Calculated properties

Formula  Case  Theory  Remark  Result
amorphous In-Ga-Zn-O (In:Ga:Zn = 1:1:4)  O atom (bonded to 1 Ga and 3 Zn; 3.98 Å from the defect) at interstitial H (charge -1; as a hydroxyl; nearest metals Ga at 2.4 Å, Ga at 2.6 Å, Ga at 2.6 Å, Zn at 2.7 Å and Zn at 2.8 Å)  DFT (r2SCAN)  such values missed their lab check; a learned potential made the glass; it may ionize in a larger cell; metals trap two of the electrons, and in HSE06 such forms are almost never as stable as charge +1; includes a lasting rearrangement of the glass  C_Q (e²qQ/h) of ¹⁷O 2.36 MHz; electric field gradient asymmetry parameter 0.63
a-InGaO (In:Ga = 2:1)  O atom (bonded to 4 In at 2.12 to 2.38 Å), defect-free, melt-quenched sample 3  LAK on r2SCAN geometries  such values missed their lab check; a learned potential made the glass  C_Q (e²qQ/h) of ¹⁷O 1.90 MHz
a-InGaO (In:Ga = 1:2)  O atom (bonded to 3 In and 1 Ga; 3.18 Å from the defect) at an O vacancy with one H 4.3 Å away (charge +1; as H on metal; the missing O was bonded to 1 In and 2 Ga; the metals nearest to the vacant site are Ga at 1.9 Å, In at 2.0 Å, Ga at 2.3 Å, In at 2.9 Å and Ga at 3.5 Å)  DFT (r2SCAN)  such values missed their lab check; a learned potential made the glass  C_Q (e²qQ/h) of ¹⁷O 3.18 MHz; electric field gradient asymmetry parameter 0.17
amorphous In-Ga-Zn oxide (In:Ga:Zn = 2:3:1)  O atom (bonded to 2 In and 1 Zn; 3.67 Å from the defect) at an O vacancy holding two H (charge +2; as one H on metal and a hydroxyl; the missing O was bonded to 1 In, 2 Ga and 1 Zn; nearest metals Ga at 1.8 Å, Ga at 2.3 Å, In at 2.4 Å, Zn at 2.8 Å and Ga at 3.4 Å)  LAK on r2SCAN geometries  such values missed their lab check; a learned potential made the glass  C_Q (e²qQ/h) of ¹⁷O 6.65 MHz
amorphous In-Ga-Zn-O (In:Ga:Zn = 2:1:2)  O atom (bonded to 2 In and 1 Ga; 3.10 Å from the defect) at an O vacancy holding two H (charge +2; as one H on metal and a hydroxyl; the missing O was bonded to 1 In, 1 Ga and 1 Zn; nearest metals Ga at 1.7 Å, In at 2.3 Å, Zn at 2.4 Å, In at 3.3 Å and Zn at 3.4 Å)  HSE06 on r2SCAN geometries  such values missed their lab check; a learned potential made the glass  C_Q (e²qQ/h) of ¹⁷O 5.43 MHz
a-InZnO (In:Zn = 5:1)  O atom (bonded to 4 In at 2.09 to 2.51 Å), defect-free, melt-quenched sample 6  r2SCAN with semicore states  such values missed their lab check; a learned potential made the glass  C_Q (e²qQ/h) of ¹⁷O -3.13 MHz
a-GaZnO (Ga:Zn = 1:1)  O atom (bonded to 1 Ga and 2 Zn; 3.11 Å from the defect) at an O vacancy holding one H (charge -1; as H on metal; the missing O was bonded to 2 Ga and 1 Zn; nearest metals Ga at 1.8 Å, Ga at 1.8 Å, Zn at 2.4 Å, Zn at 3.0 Å and Zn at 3.3 Å)  DFT (r2SCAN)  such values missed their lab check; a learned potential made the glass; metals trap two of the electrons  C_Q (e²qQ/h) of ¹⁷O 3.91 MHz; electric field gradient asymmetry parameter 0.08
amorphous Ga-Zn oxide (Ga:Zn = 2:1)  O atom (bonded to 2 Ga and 1 Zn at 1.83 to 1.99 Å), defect-free, quenched sample 6  LAK on r2SCAN geometries  such values missed their lab check; a learned potential made the glass  C_Q (e²qQ/h) of ¹⁷O 5.53 MHz
amorphous In-Ga-Zn-O (In:Ga:Zn = 2:1:1)  O atom (bonded to 1 In, 2 Ga and 1 Zn; 2.91 Å from the defect) at interstitial H (charge -1; as H on metal; nearest metals In at 1.8 Å, In at 1.9 Å, Zn at 2.7 Å, Zn at 3.0 Å and In at 3.2 Å)  HSE06 on r2SCAN geometries  such values missed their lab check; a learned potential made the glass; usually not the lowest form at this charge  C_Q (e²qQ/h) of ¹⁷O -1.20 MHz
non-crystalline Ga<sub>2</sub>O<sub>3</sub>  O atom (bonded to 3 Ga; 2.67 Å from the defect) at an O vacancy holding one H (charge +1; as H on metal; the missing O was bonded to 3 Ga; nearest metals Ga at 2.0 Å, Ga at 2.0 Å, Ga at 2.2 Å, Ga at 3.1 Å and Ga at 3.3 Å)  DFT (r2SCAN)  such values missed their lab check; a learned potential made the glass  C_Q (e²qQ/h) of ¹⁷O 4.57 MHz; electric field gradient asymmetry parameter 0.68
amorphous In-Ga-Zn-O (In:Ga:Zn = 5:1:6)  O atom (bonded to 3 In and 1 Zn; 3.56 Å from the defect) at an O vacancy (charge +2; the missing O was bonded to 4 Zn; nearest metals Zn at 2.5 Å, Zn at 2.6 Å, Zn at 2.6 Å, Zn at 2.9 Å and Zn at 3.0 Å)  HSE06 on r2SCAN geometries  such values missed their lab check; a learned potential made the glass  C_Q (e²qQ/h) of ¹⁷O -1.61 MHz
amorphous In-Ga-Zn-O (In:Ga:Zn = 3:2:1)  O atom (bonded to 2 In and 1 Ga; 3.81 Å from the defect) at interstitial H (charge +1; as a hydroxyl; nearest metals Ga at 2.4 Å, In at 2.6 Å, Ga at 2.7 Å, Ga at 3.1 Å and Ga at 3.2 Å)  LAK on r2SCAN geometries  such values missed their lab check; a learned potential made the glass; includes a lasting rearrangement of the glass  C_Q (e²qQ/h) of ¹⁷O 4.07 MHz